Simulation summary

At the DFT-HSE06 level, the fluorine-vacancy pair (FO–VO) in α-quartz silicon(IV) oxide [No. 154] (charge 0, spin 1/2, about C1 symmetry, nucleus: Si with 2 O at 1.65 Å and 1 Si at 2.40 Å, part of the defect and with the most spin) (remark: the isotropic part lacks core polarization) shows a ²⁹Si A-tensor principal component of least magnitude of -538 MHz, a median-magnitude eigenvalue of A(²⁹Si) of -543 MHz and a largest-magnitude principal value of the ²⁹Si hyperfine tensor of -744 MHz. According to DFT-HSE06, the tin-silicon pair (Sn_Si–Si_i) in elemental silicon (charge +1, spin 1/2, about Cs symmetry, nucleus: Si with 4 Si at 2.38 to 2.39 Å, 2.77 Å from the atom with the most spin) (remark: this charge is never the stable one; the isotropic part lacks core polarization) has a ²⁹Si A-tensor principal component of least magnitude of -101 MHz, a median-magnitude eigenvalue of A(²⁹Si) of -102 MHz and a largest-magnitude principal value of the ²⁹Si hyperfine tensor of -102 MHz. According to DFT-HSE06, the carbon-vacancy pair (CN–VN) in disilicon dinitride oxide [No. 36] (charge +3, spin 1/2, about C1 symmetry, nucleus: Si with 1 O at 1.62 Å, 2 N at 1.70 to 1.73 Å and 1 C at 1.85 Å, 1.85 Å from the atom with the most spin) (remark: the isotropic part lacks core polarization) has a ²⁹Si A-tensor principal component of least magnitude of 28.2 MHz, a median-magnitude eigenvalue of A(²⁹Si) of 29.2 MHz and a largest-magnitude principal value of the ²⁹Si hyperfine tensor of 30.1 MHz. At the DFT-HSE06 level, a platinum substitutional on silicon (PtSi) in β-trisilicon tetranitride [No. 176] (charge +1, spin 1/2, about Cs symmetry, nucleus: Si with 4 N at 1.72 to 1.75 Å, 2.98 Å from the atom with the most spin, mean of 2 alike) (remark: the isotropic part lacks core polarization) shows a ²⁹Si A-tensor principal component of least magnitude of -5.11 MHz, a median-magnitude eigenvalue of A(²⁹Si) of -5.27 MHz and a largest-magnitude principal value of the ²⁹Si hyperfine tensor of -7.68 MHz. According to DFT-HSE06, a tungsten substitutional on silicon (WSi) in 4H-carborundum [No. 186] (4H polytype, charge -1, spin 3/2, on the hexagonal site of Si, about C3v symmetry, nucleus: Si with 4 C at 1.85 to 1.90 Å, 3.05 Å from the atom with the most spin, mean of 3 alike) (remark: the isotropic part lacks core polarization) has a ²⁹Si A-tensor principal component of least magnitude of -22.2 MHz, a median-magnitude eigenvalue of A(²⁹Si) of -23.7 MHz and a largest-magnitude principal value of the ²⁹Si hyperfine tensor of -24.9 MHz.